Simulation summary

According to DFT (PBEsol), sulfur substituted on a Si site at the CSL interface between C54-type TiSi₂(001) and N-terminated wurtzite AlN(0001̄) (one solute atom per 0.79 nm², matched at 4:9 surface cells, rotated by 0.1°, AlN strained by 2.5% and 1.9%, with a the shortest axis and c the longest) (remark: the same calculation in r2SCAN missed its lab check; an idealized interface, with no sites tried inside the AlN; may depend strongly on the coverage; the conductor would break within itself first; the fracture surfaces are metastable) has a Rice-Wang strengthening energy per solute atom (positive = strengthening, negative = embrittling), solute remaining on the TiSi₂ surface of -1.61 eV.